Mg2Zn3(Br3)2(OH)8 (P-1) / r2SCAN+rVV10 / net magnetic moment μ 0.0 Bohr magnetons per atom